SiClN(C(CH3)(NCH3))(CH3) adsorbed on Si-terminated MnP-type RhSi(011) (axes b < a < c); RPBE//rev-vdW-DF2 (remark: the same calculation in rev-vdW-DF2 missed its lab check); E_f vs. CH4(g), NH3(g), SiH4(g), HCl(g) and H2(g): 3.13 eV
Cl on O's site in amorphous In-Ga-Zn oxide (In:Ga:Zn = 1:2:1), at an O site originally bonded to Zn at 1.93 Å, Zn at 1.94 Å, Zn at 2.01 Å, Ga at 2.02 Å, Fermi level at the conduction band minimum, against ½Cl2 and ½O2; DD-PBE0 (remark: a learned potential made the glass; not checked against measurements; one site in one model); E_form, charge state +1: 1.26 eV; E_form, charge state -1: 2.77 eV